Simulation summary

TASK predicts that Au4 Ba2 Ge1 S4 Se4 Si1 (space group No. 3) has an orientationally averaged effective hole mass (harmonic average) of 0.591 m₀ and a median photon energy hν for optical transitions of 6.475 eV. DFT (PBEsol) gives Cd1 Pb2 S3 (space group No. 44) (remark: doubtful) an orientationally averaged effective hole mass (harmonic average) of 0.425 m₀. rVV10 gives O1 Se3 Si2 (space group No. 12) an orientationally averaged effective hole mass (harmonic average) of 1.702 m₀. rev-vdW-DF2 predicts that Mg1 S3 Te2 Zn4 (space group No. 160) (remark: doubtful: the gap is so narrow that the bands may be inverted) has an orientationally averaged effective hole mass (harmonic average) of 0.302 m₀. DFT (r2SCAN) predicts that As3 B4 Ga1 P1 Sb1 (space group No. 1) has an orientationally averaged effective hole mass (harmonic average) of 0.219 m₀ and an energy relative to the composition-weighted average of GaB4P4Sb and GaB4As4Sb in their I-4 forms of 1.791 meV per atom. SCAN gives As1 F5 Fr2 O1 (space group No. 107) (remark: doubtful) an orientationally averaged effective hole mass (harmonic average) of 3.160 m₀. DFT (PBEsol) predicts that B1 Ge1 P1 Si1 (space group No. 81) (remark: doubtful: the gap is so narrow that the bands may be inverted) has an orientationally averaged effective hole mass (harmonic average) of 0.255 m₀. DFT (LDA) predicts that MgZn2InGaO6 (space group Pm) has an orientationally averaged effective hole mass (harmonic average) of 0.924 m₀ and an energy relative to the composition-weighted average of MgZn2In2O6 and MgZn2Ga2O6 in their R3m forms of 1.428 meV per atom. hybrid DFT (HSE06) gives chalcopyrite BeGeAs2 an orientationally averaged effective hole mass (harmonic average) of 0.197 m₀. DFT (PBEsol) predicts that Au1 Ga1 S2 (space group No. 166) has an orientationally averaged effective hole mass (harmonic average) of 0.533 m₀, a G_Hill of 23.33 GPa, a VRH Young's modulus of 63.81 GPa, a C11 of 99.88 GPa and a C12 of 39.79 GPa. DFT (r2SCAN) predicts that a two-dimensional (2D) nanosheet of ordered GaSe0.5S0.5 (space group No. 44) (thickness of 2 layers) has an orientationally averaged effective hole mass (harmonic average) of 3.497 m₀. GLLB-SC predicts that Mg2HgSe2Te (space group Cmc21) has an orientationally averaged effective hole mass (harmonic average) of 0.505 m₀.